DFT results

With r²SCAN, we obtain for V3Mo2 in R-3m (-1.5% uniaxial strain along [0001]) a cell volume per atom of 14.1 Å3/atom. With PBEsol, we obtain for Na2CdZn3AlGaSe8 in P1 a hole conductivity effective mass (directional harmonic mean) of 0.405 m_e, a Hill-averaged shear modulus GH of 14.96 GPa, an E_VRH of 40.59 GPa, a Poisson's ratio (Voigt–Reuss–Hill average) of 0.357 and a polycrystalline longitudinal sound velocity of 3.878 km/s. Calculations on Cu2O3 in Fdd2 with HSE06 yield a calculated Eg of 1.68 eV. Calculations on Pt7Sn in #225 with PET-MAD-S 1.6 (machine-learned potential) yield a polycrystalline longitudinal sound velocity of 3.902 km/s, a transverse sound velocity vt of the polycrystalline aggregate of 1.561 km/s and a Debye temperature (elastic) of 209.7 K. Calculations on TiVGe in #129 with HSE06 yield a stiffness matrix element C33 of 355.1 GPa, a stiffness matrix element C44 of 100.5 GPa and a Poisson's ratio (Voigt–Reuss–Hill average) of 0.347. With r²SCAN, we obtain for ordered In0.6Ga0.2Al0.2N in #8 a cell volume per atom of 13.5 Å3/atom. Calculations on TlMgScI2Br4 in #5 with r²SCAN (remark: doubtful) yield an average electron effective mass of 2.18 m_e. Calculations on K4Ca4Bi3As in #107 with r²SCAN+SOC (remark: doubtful: it includes the strain energy of another functional's geometry) yield an E_mix (ref. KCaAs and KCaBi, both P4/nmm) of 7.282 meV/atom.